r2SCAN meta-GGA run on Ca5MgGe2O2 in Imm2 finished: mean nearest-neighbour (NN) distance of magnesium for a coordination number of 2 = 2.166 Å